First-principles data

With r2SCAN+D3(BJ), we obtain for an ultrathin sheet of InGaSSe (remark: doubtful) an ionization potential of 6.18 eV.

With rev-vdW-DF2, we obtain for an ultrathin sheet of MoSe2 an ionization potential of 5.54 eV.

With PBE, we obtain for an ultrathin sheet of SnBiSbS4 (two monolayers stacked with a 180° twist, sulfur above sulfur) (remark: doubtful) an ionization potential of 5.77 eV.

With r2SCAN+D4, we obtain for an ultrathin sheet of InGaS2 (bilayer, 0° twist, S at the hollow site) (remark: doubtful) an ionization potential of 5.97 eV.

With LDA, we obtain for an ultrathin sheet of PtSe2 (two monolayers stacked with a 180° twist, selenium above selenium) an ionization potential of 5.60 eV.

Calculations on an ultrathin sheet of GeBrI (bilayer, 180° twist, I on top of Ge) with LDA (remark: doubtful) yield an ionization potential of 6.69 eV.

Calculations on an ultrathin sheet of MoSeTe with rev-vdW-DF2 (remark: doubtful) yield an ionization potential of 5.78 eV.

Calculations on an ultrathin sheet of SnS2 (bilayer, parallel stacking, S over S) with PBE+D3(BJ) yield an ionization potential of 6.73 eV.